LAK on r²SCAN geometries predicts that an O atom (neighbours Ga at 1.96 Å (which has 5 O), Zn at 2.04 Å (4 O), Zn at 2.10 Å (5 O), In at 2.17 Å (6 O); 2.57 Å from the defect) at interstitial H (charge 0; as H on metal; nearest metals Zn at 1.7 Å, Zn at 1.8 Å, Ga at 2.9 Å, Zn at 3.4 Å and Zn at 3.5 Å) in a-InGaZnO4 model prepared by cooling at 3 K/ps (remark: a learned potential made the glass; this form is never the stable one in HSE06) has a s-channel spin population in the atom's projector augmented-wave sphere of 0.002 electrons and a p component of the local spin magnetization in the PAW sphere of 0.059 electrons.